Calculated properties

Task: estimate the r²SCAN result for the recoil ejection of AlCl from the surface of α-Al2O3(0001), initially bare, with O replaced by 2 Cl at 5.1 per nm² (kick along the outward normal to the group fragment of 1 Al and 1 Cl as a whole with ligands that it shared with its neighbours, which has 2 Al-O, 2 Al-Cl and 1 Cl-Al bonds to the surface and whose Al lies 4.32 Å below the highest atom, 1.37 nm² cell at 0 K).
Answer: mean partial charge from Bader analysis on the aluminum attached to it before momentum transfer 2.47 e, mean partial charge from Bader analysis on the chlorine attached to it before momentum transfer -0.81 e and mean partial charge from Bader analysis on the oxygen attached to it before momentum transfer -1.67 e